According to r2SCAN ΔSCF on r2SCAN+rVV10 geometries, a surface O atom (bonded to Hf, and to C of the adsorbate; accepting an H bond from O; 1.4 Å below the adsorbate-free surface's top heavy atom) beside reacted CF2 (turned into CHF2 (with H from the slab, on Hf and O)) on am-HfO2 with a surface OH concentration of 6.7 per nm² (surface coverage 0.84 nm⁻²) (remark: its lab check passed, but had no case like this; one small patch, and a learned potential made the glass; other products may be lower) has a core-level O 1s binding energy (from the vacuum level of the adsorbate-free surface, calibrated to one measured line) of 536.47 eV, a core-level O 1s binding-energy shift (relative to the substrate's own line) of 2.12 eV, an initial-state part of the O 1s shift (relative to the substrate's own line) of 0.78 eV and a final-state (screening) part of the O 1s shift (relative to the substrate's own line) of 1.34 eV.

According to r2SCAN ΔSCF on r2SCAN+rVV10 geometries, an O atom (in C5H15N2O3Sn; bonded to 2 O) of the adsorbed product of the step O-SnMe(NMe2)2* + O3 → O-Sn(NMe2)2(OOOMe)* (earlier: SnMe(NMe2)3 binds at O-H and loses NMe2 as HNMe2) on (101) surface of α-cristobalite SiO2 with a single-silanol density of 4.9 nm⁻² (surface coverage 0.61 nm⁻²) (remark: its lab check passed, but had no case like this; the product may have lower forms; less sure, as electrons probably drifted into a level that the hole pulls down) has a core-level O 1s binding energy (from the vacuum level of the adsorbate-free surface, calibrated to one measured line) of 540.61 eV, a core-level O 1s binding-energy shift (relative to the substrate's own line) of 2.64 eV and a final-state (screening) part of the O 1s shift (relative to the substrate's own line) of -0.57 eV.